crystal & space group & case & functional & remark & result \\
\hline
moly disilicide & I4/mmm & bound S–vacancy pair, with the vacancy on the Mo site,, S neighboring 5 Si, incl. Mo vacancy formation, μ_S from H$_2$S with H$_2$ as product, μ_Mo from pure Mo & RPBE on rescaled r2SCAN geometries & not checked against measurements; vacancy energies converge slowly with the cell's size in this crystal & solution energy (without zero-point energy) 5.63 eV; solution energy (with zero-point energy from r2SCAN) 5.55 eV \\
rutile germanium(IV) oxide & - & technetium dopant on a germanium site, charge +2, spin 1/2, about D2h symmetry & HSE06 & - & net spin on all the Ge atoms 0.05 electrons; net spin on all the O atoms 0.10 electrons; net spin on all the Tc atoms 0.85 electrons \\
an extra Ar atom in amorphous Ta36Si14N50 & - & in one cell, at the most stable site, with nearby atoms N 2.69, Ta 2.72, Ta 2.75, N 2.78, N 2.88, N 2.88, Ta 3.11, Ta 3.38 Å away & r2SCAN & a most stable site has a host atom moved to another place, and a lower one may have been missed; a learned potential made the glass & Bader charge of Ar -0.08 e; rough partial volume of Ar 16.5 Å³; largest displacement of a host atom (one of N) 2.53 Å \\
diffusion of the Ti vacancy along the Σ17 (410)[001] symmetric tilt grain boundary in rock-salt TiN & - & - & RPBE & not checked against measurements & segregation energy from the same defect in bulk TiN (negative if bound) -0.54 eV \\
non-crystalline In–Ga–Zn oxide with [In]:[Ga]:[Zn] = 2:3:1 & - & Ga atom (bonded to 4 O; 2.74 Å from the defect) at an O vacancy (charge +2; the missing O was bonded to 4 In; nearest metals In at 2.2 Å, In at 2.4 Å, In at 2.6 Å, Ga at 2.7 Å and In at 2.8 Å) & r2SCAN & not checked against measurements; a learned potential made the glass; without the cell's charged background, about 0.2 eV higher per unit of positive charge; with the core hole its sign may differ & initial-state Ga 1s binding-energy shift (relative to its element's mean in the defect-free film) 0.39 eV; initial-state Ga 1s binding-energy shift (relative to the same atom without the defect) 0.32 eV \\
4H-SiC (P63mc) with Pb on 2.78% of the C sites (1.3×10²¹ cm⁻³) & - & periodic array of neutral dopants, site beside 4 Si (hexagonal), at the undoped r2SCAN lattice, site symmetry 3m, no spin-orbit coupling & LAK on r2SCAN geometries & not checked against measurements; another form is close in energy, and other methods may prefer it & theoretical mean energy of the second-lowest impurity band in the gap (above the valence band edge) 1.15 eV; theoretical bottom of the second-lowest impurity band in the gap (above the valence band edge) 0.93 eV; theoretical top of the second-lowest impurity band in the gap (above the valence band edge) 1.85 eV; filling of the second-lowest impurity band in the gap 100 %; share on Pb of the second-lowest impurity band in the gap 32 %; share on Pb's neighbors of the second-lowest impurity band in the gap 22 % \\
free-standing ZrO$_2$ slab (parent phase: tetragonal P42/nmc, orientation: (101), cation layers: 6) & - & indices based on a 3.6 × 3.6 × 5.2 Å cell, 2 H$_2$O uptake on each face, 2 Y on the Zr sublattice with 1 O vacancy per 45 Å² cell, dopants in the innermost layers & r2SCAN+rVV10 & not checked against measurements & solution energy (taking up bixbyite Y2O3 and giving off monoclinic ZrO2) -0.006 eV per Y \\
beta-trisilicon tetranitride & P6$_3$/m & rhodium interstitial defect, charge +1, spin 1, about S6 symmetry, nucleus: Rh with 6 N at 2.46 Å and 6 Si at 2.81 Å, part of the defect and with the most spin & r2SCAN on HSE06 geometries & transition-metal guests' couplings missed their lab check; the orbital term is left out, and may be large & isotropic ¹⁰³Rh hyperfine coupling a 88.8 MHz; axial ¹⁰³Rh hyperfine coupling b (A∥ = a + 2b) 6.98 MHz \\
an extra In atom in amorphous La2Si2O7 & - & charge 0, mean over cells' lowest sites & r2SCAN & this method missed its lab check; a learned potential made the glass & distance from In to its nearest atom 2.37 Å \\
Pca2₁ ZrO$_2$ with 3.12% Sc on cation sites and 1.56% Cl on anion sites & - & cell relaxed to zero stress, single Zr$_{31}$ScO$_{63}$Cl SQS, all units switched together through Pbcm, oxygen penetrating the cation planes & PBEsol & the same calculation in r2SCAN+rVV10 missed its lab check; real films switch at far lower fields & intrinsic coercive field from the path's steepest slope (forward) 13.1 MV/cm; intrinsic coercive field from the path's steepest slope (backward) 13.1 MV/cm \\
non-crystalline In–Ga–Zn oxide with [In]:[Ga]:[Zn] = 1:4:1 & - & H atom (neighbours Ga at 1.55 Å (which has 3 O), Ga at 2.16 Å (5 O); nearest O at 2.58 and 2.63 Å) at an O vacancy holding one H (charge +1; as H on metal; the missing O was bonded to 1 In and 3 Ga; nearest metals Ga at 1.9 Å, Ga at 2.1 Å, Ga at 2.5 Å, In at 2.5 Å and Ga at 3.2 Å) & LAK on r2SCAN geometries & such values missed their lab check, which had only other elements; a learned potential made the glass & quadrupole coupling C_Q of ²H 0.091 MHz; field-gradient asymmetry η 0.07 \\
the gas-phase protolysis HfCl4 + CH3C(O)OH → Hf(CH3C(O)O)Cl3 + HCl & - & - & r2SCAN-D4//ωB97X-D3(BJ) & the same calculation in ωB97M-V missed its lab check on transition metals' reaction enthalpies & reaction enthalpy at 298 K -16.8 kJ/mol \\
amorphous La2O3 & - & reaction La-O + H2 → La-H + H-O of one molecule with one La-O bond, at one 2.44 Å bond picked for a low transition state, with the attacked La bonded to 6 O, and the leaving O to 4 La at angles of 90°, 119° and 137° to the bond & transition-state theory on r2SCAN+rVV10 & not checked against measurements; a learned potential made the glass; the search is unsure in glasses with a metal; the attacked bond doesn't fully break; no tunnelling or back reaction & log10 of the rate constant in s⁻¹ (once the molecule is beside the bond, 400 °C) 12.6; log10 of the rate per bond in s⁻¹ (in equilibrium with the gas at 1 bar, 400 °C) 5.4; log10 of the rate constant in s⁻¹ (once the molecule is beside the bond, 900 °C) 12.6; log10 of the rate per bond in s⁻¹ (in equilibrium with the gas at 1 bar, 900 °C) 6.0 \\
clean Al(111) & - & ordered monolayer of the phosphonic acid C12H11O3P (R-PO(OH)2 → RPO3H* + ½ H2, R = biphenyl-4-yl), molecular coverage 4.15 nm⁻², 2 per periodic cell & BEEF-vdW on rev-vdW-DF2 geometries & not checked against measurements; a thicker slab binds a little more weakly; a proton has passed between the heads, so the equation gives their average form & reaction energy per molecule (from the uncoated surface and the gas, negative if favourable) -2.57 eV \\
Sb_Si in Ti$_5$Si$_3$(0001) (top surface layer, Si/Ti-terminated) & - & - & rev-vdW-DF2 & - & height of Sb above the clean surface's top atoms 0.53 Å; displacement of Sb from the lattice site 0.53 Å; distance from Sb to the nearest Ti 2.73 Å; Bader charge of Sb -1.13 e; largest displacement of a host atom 0.28 Å \\
clean Ag(111) & - & ordered monolayer of the carboxylic acid C12H25NO2 (R-COOH → RCOO* + ½ H2, R = 11-aminoundecyl), molecular coverage 4.63 nm⁻², 1 per periodic cell & r2SCAN+rVV10 on rev-vdW-DF2 geometries & not checked against measurements & reaction energy per molecule (from the uncoated surface and the gas, negative if favourable) -1.42 eV; work function of the uncoated surface 4.53 eV \\